First-principles data

DD-r2SCAN gives the Cl(i)-S(Si) associate in diamond cubic Si (total magnetic moment 0 μB for q = +1 and 1 μB for q = 0) (remark: it has rearranged away from the named sites; from an extrapolated curve; such values missed their lab check) a relaxation energy in charge state 0, from the equilibrium geometry of charge state +1 of 0.28 eV.
HSE06 hybrid DFT gives the point defect Ru(Hf) in m-HfO2 (total magnetic moment 3 μB for q = +1 and 2 μB for q = 0) (remark: such values missed their lab check) a relaxation energy in charge state +1, from the equilibrium geometry of charge state 0 of 0.78 eV, a S_HR in charge state +1, from the geometry of charge state 0 of 16, an effective phonon energy ħΩ in charge state +1, along the +1/0 configuration coordinate of 39 meV, a relaxation energy in charge state 0, from the equilibrium geometry of charge state +1 of 0.83 eV, a S_HR in charge state 0, from the geometry of charge state +1 of 17 and an effective phonon energy ħΩ in charge state 0, along the +1/0 configuration coordinate of 40 meV.
HISS predicts that the point defect Zn(In) in InGaZnO4 in P2/m, no. 10 (cation-ordered structure, In site coordinated by 6 O, average distance 2.19 Å, total magnetic moment 2 μB for q = +1 and 1 μB for q = 0) (remark: such values missed their lab check) has a relaxation energy in charge state 0, from the equilibrium geometry of charge state +1 of 1.65 eV.
HISS gives the point defect Rh(i) in wurtzite GaN (total magnetic moment 2 μB for q = +1 and 1 μB for q = 0) (remark: such values missed their lab check) a relaxation energy in charge state +1, from the equilibrium geometry of charge state 0 of 1.04 eV and a relaxation energy in charge state 0, from the equilibrium geometry of charge state +1 of 1.87 eV.
DD-r2SCAN gives the point defect Zn(Si) in β-Si3N4 (total magnetic moment 1 μB for q = +1 and 2 μB for q = 0) (remark: the spin is unsure; a lower electronic state was found; from an extrapolated curve; such values missed their lab check) a relaxation energy in charge state +1, from the equilibrium geometry of charge state 0 of 1.31 eV.
r2SCAN meta-GGA predicts that interstitial W in zinc-blende SiGe in F-43m (an ordered alloy, net spin 1 μB at charge +1 and 0 μB at charge 0) (remark: from an extrapolated curve; such values missed their lab check) has a relaxation energy in charge state +1, from the equilibrium geometry of charge state 0 of 0.07 eV and a S_HR in charge state +1, from the geometry of charge state 0 of 4.4.
r2SCAN meta-GGA gives S on O's site in monoclinic ZrO2 in P21/c (on the O site with 3 Zr neighbours at a mean 2.09 Å, net spin 0 μB at charge +6 and 1 μB at charge +5, in a metastable form at charge +5) (remark: it has rearranged away from the named sites; one charge is never the lowest (negative U); an unsure charge correction; from an extrapolated curve; such values missed their lab check) a relaxation energy in charge state +5, from the equilibrium geometry of charge state +6 of 0.67 eV and a S_HR in charge state +5, from the geometry of charge state +6 of 14.
DD-r2SCAN gives the point defect In(Si) in 4H-SiC in P63mc, no. 186 (at a hexagonal (h) Si lattice site, total spin moment 1 μB in the 0 charge state and 0 μB in the -1 charge state) (remark: such values missed their lab check) a relaxation energy in charge state 0, from the equilibrium geometry of charge state -1 of 0.26 eV, a S_HR in charge state 0, from the geometry of charge state -1 of 3.9, an effective phonon energy ħΩ in charge state 0, along the 0/-1 configuration coordinate of 53 meV, a relaxation energy in charge state -1, from the equilibrium geometry of charge state 0 of 0.33 eV, a S_HR in charge state -1, from the geometry of charge state 0 of 4.6 and an effective phonon energy ħΩ in charge state -1, along the 0/-1 configuration coordinate of 62 meV.
r2SCAN meta-GGA predicts that vanadium on the In site in cubic In2O3 (6-fold O-coordinated In site, mean distance 2.19 Å, total magnetic moment 0 μB for q = +2 and 1 μB for q = +1) (remark: from an extrapolated curve; such values missed their lab check) has a relaxation energy in charge state +1, from the equilibrium geometry of charge state +2 of 0.85 eV and a S_HR in charge state +1, from the geometry of charge state +2 of 21.
HSE06 hybrid DFT predicts that the point defect Ru(i) in α-Al2O3 in R-3c, no. 167 (total magnetic moment 1 μB for q = +1 and 2 μB for q = 0) (remark: the spin is unsure; such values missed their lab check) has a relaxation energy in charge state +1, from the equilibrium geometry of charge state 0 of 1.61 eV, a S_HR in charge state +1, from the geometry of charge state 0 of 22, an effective phonon energy ħΩ in charge state +1, along the +1/0 configuration coordinate of 66 meV, a relaxation energy in charge state 0, from the equilibrium geometry of charge state +1 of 1.65 eV, a S_HR in charge state 0, from the geometry of charge state +1 of 24 and an effective phonon energy ħΩ in charge state 0, along the +1/0 configuration coordinate of 62 meV.
DD-r2SCAN predicts that the point defect Te(O) in β-Ga2O3 in C2/m, no. 12 (3-fold Ga-coordinated O site, mean distance 1.91 Å, total magnetic moment 1 μB for q = +5 and 0 μB for q = +4) (remark: it has rearranged away from the named sites; one charge is never the lowest (negative U); the same atoms are lower as another defect; an unsure charge correction; such values missed their lab check) has a relaxation energy in charge state +5, from the equilibrium geometry of charge state +4 of 1.37 eV, a S_HR in charge state +5, from the geometry of charge state +4 of 53, an effective phonon energy ħΩ in charge state +5, along the +5/+4 configuration coordinate of 22 meV, a relaxation energy in charge state +4, from the equilibrium geometry of charge state +5 of 1.40 eV, a S_HR in charge state +4, from the geometry of charge state +5 of 59 and an effective phonon energy ħΩ in charge state +4, along the +5/+4 configuration coordinate of 20 meV.
HSE06 hybrid DFT gives vanadium on the Si site in alpha-quartz SiO2 in P3221, no. 154 (total magnetic moment 1 μB for q = 0 and 2 μB for q = -1) (remark: such values missed their lab check) a relaxation energy in charge state 0, from the equilibrium geometry of charge state -1 of 1.29 eV, a S_HR in charge state 0, from the geometry of charge state -1 of 23, an effective phonon energy ħΩ in charge state 0, along the 0/-1 configuration coordinate of 47 meV, a relaxation energy in charge state -1, from the equilibrium geometry of charge state 0 of 1.31 eV, a S_HR in charge state -1, from the geometry of charge state 0 of 25 and an effective phonon energy ħΩ in charge state -1, along the 0/-1 configuration coordinate of 44 meV.